Simulation summary

| compound | system | functional | N-H bond length in the transition state (breaking bond) [Å] | ν_imag of the transition state (magnitude, slab frozen) [cm⁻¹] | q_ads(TS), net Bader charge [e] | zero-point energy correction to the forward activation energy [eV] |
|---|---|---|---|---|---|---|
| surface reaction NH3_ads → NH2_ads + H_ads on Mo(321) with 10.8 × 10¹⁴ cm⁻² of preadsorbed F | 1.11 nm² cell | rev-vdW-DF2 | 1.38 | 1174 | -0.29 | -0.17 |
| the reaction NH3* → NH2* + H* on Rh(111) precovered with 1.9 (MeCp) per nm² | 1.57 nm² cell | rev-vdW-DF2 | 1.65 | 909 | -0.22 | -0.27 |